SbPH3Cl3 (P21/m)
functional: r2SCAN+D4
total magnetic moment per atom: 0.00 Bohr magnetons per atom

GdRhAl (Pnma, orthorhombic)
functional: r²SCAN
crystal density: 8.22 g/cm^3
energy relative to competing phases: -41 meV/atom
cohesive energy per atom: 5.26 eV/atom
density of states at the Fermi level: 0.60 per eV per atom

Rb3CuC4 (I4/mmm, tetragonal)
functional: HSE
atomic volume: 30.0 A^3/atom

Ba2CaTeO6 (Fm-3m, cubic)
functional: HSEsol
calculated bandgap energy: 5.55 eV

Na2MnCl4 (P4_2/mmc, tetragonal)
functional: r2SCAN+U
largest site-resolved magnetic moment: 4.50 μ_B
saturation magnetization: 0.00 T
lowest energy among non-FM spin configurations, referenced to FM: -5 meV per magnetic atom

CoOsIr2 (P-3m1)
functional: GGA-PBEsol
heat of formation: 0.06 eV/atom

LuYF6 (P2_1/m, monoclinic)
functional: r²SCAN
heat of formation: -4.44 eV/atom

TaMnCo2B6 (Amm2)
functional: r²SCAN
bulk elastic modulus: 259 GPa

Sc2OCl (R-3m, rhombohedral)
functional: r2SCAN+rVV10
atomic volume: 14.7 A^3/atom

Si2I3Br2 (P-1, triclinic)
functional: r2SCAN+D4
total magnetic moment per atom: 0.00 Bohr magnetons per atom

LuTl3 (Pm-3m), wavelength: 633, thickness: 10
functional: r²SCAN
metric chroma (C*): 7
total solar absorptance of a smooth, flat surface: 22 %
visible light transmittance of a 10 nm thick film: 25 %
hyperbolic bandwidth: 0.00 eV

monoclinic MnV2O6
functional: r2SCAN+U
crystal density: 4.13 g/cm^3
energy relative to competing phases: -17 meV/atom

SbICl2F6 (P2/c, monoclinic)
functional: r2SCAN+D4
heat of formation: -1.79 eV/atom

LiCu3Ni4O8 (C2/m, monoclinic)
functional: r²SCAN
remark: the magnetic order is undecided
largest site-resolved magnetic moment: 1.59 μ_B
saturation magnetization: 0.12 T
absolute value of the spin polarization at E_F: 65 %

CsBeCl3 (Pnma, orthorhombic)
functional: the learned potential PET-MAD
energy of the lowest competing structure found relative to the crystal (both relaxed with a machine-learned potential only): -9 meV/atom

K2NiPtO6 (C2/c)
functional: r2SCAN+U
calculated lowest direct bandgap: 0.27 eV